First-principles data

* tetragonal MgScIr₄Ga₂ in P4/mmm, tetragonal, neutral antisite iridium on the gallium sublattice (Ir_Ga) (site 1 of 2), 32-atom cell, from the pure elements: DFT-r2SCAN defect formation energy 3.2 eV
* tetragonal Ba₂Ti₂O₅ in P4/mmm, tetragonal, neutral helium interstitial defect (Heᵢ), 36-atom cell, from the pure elements: DFT-PBEsol defect formation energy 1.2 eV
* tetragonal TaW₂Mo₄ in I4mm, tetragonal, neutral tungsten vacancy (V_W) (8-fold site), 35-atom cell, from the pure elements: rev-vdW-DF2 (remark: doubtful: it includes the strain energy of another functional's geometry) defect formation energy 3.8 eV
* CaPd2Au10 in P-1, neutral Au vacancy (10-fold site), 26-atom cell, from the pure elements: DFT-r2SCAN defect formation energy 0.7 eV